Simulation summary

[DFT-HSE06] CaO, +3.6% biaxial strain in the (001) plane, other dimensions held: calculated smallest direct gap = 5.653 eV; vs experimental value: unstrained CaO (NaCl structure, Fm-3m): smallest direct gap 6.88 eV (2 K, at X)
[DFT-PBEsol] SiSn7 (P-43m, No. 215): bulk modulus = 46 GPa
[revTPSS] half-Heusler MgNiSb (F-43m, No. 216): density of states within about 0.2 eV of the Fermi level = 0.465 states/eV per atom, mean Fermi velocity = 6.964 10⁵ m/s
[DFT-HSE06] zinc-blende AlP (F-43m, No. 216), at 8 GPa: calculated smallest direct gap = 4.679 eV; vs experimental value: AlP (F-43m) at ambient pressure: smallest direct gap 3.56 eV (300 K)
[optB86b-vdW] AlLi (Fd-3m, No. 227), on the lattice of LiZn: elastic constant C44 = 73.72 GPa, Poisson's ratio (Hill average) = 0.242, longitudinal speed of sound in a polycrystal = 8.280 km/s, transverse speed of sound in a polycrystal = 4.829 km/s, elastic Debye temperature = 655.7 K
[DFT-PBEsol] Ag2In3 (P-3m1), on the lattice of Pd2In3: resistivity times mean free path, ρλ (along c) = 9.837 10⁻¹⁶ Ω m²
[DFT-PBE] rock-salt TiN (Fm-3m), -1.2% uniaxial strain along [110]: density of states within about 0.2 eV of the Fermi level = 0.427 states/eV per atom, mean Fermi velocity = 6.921 10⁵ m/s, Drude plasma energy (mean over directions) = 7.637 eV, resistivity times mean free path, ρλ (mean over directions) = 6.101 10⁻¹⁶ Ω m², energy relative to the unstrained cell = 1.928 meV/atom, uniaxial stress, positive in tension = -5.365 GPa; vs experimental value: unstrained TiN (Fm-3m): plasma energy 7 eV
[DFT-r2SCAN] Al2C2HfTa3 (P3m1, No. 156): volume = 14.7 Å³/atom